RPBE predicts that a single cobalt adatom on the (111) surface of copper with quarter-monolayer oxygen coverage (remark: the same calculation in r2SCAN+rVV10 missed its lab check on metal adatoms; the adatom is metastable, as it's lower once it enters or rearranges the surface; the added element's arrangement is assumed) has an adsorption energy from the free atom (negative if bound) of -3.745 eV. RPBE predicts that a single W adatom on the W/Ru(0001) surface alloy with 25% W in the top layer (remark: the same calculation in r2SCAN+rVV10 missed its lab check on metal adatoms; the added element's arrangement is assumed) has an adsorption energy from the free atom (negative if bound) of -6.471 eV.